| compound | symmetry | method | Reuss bulk modulus at 300 K by r2SCAN+U [GPa] |
|---|---|---|---|
| TiLaAsO6 | P6322, No. 182 | r2SCAN+U, Reuss's bound at 300 K | 149.5 |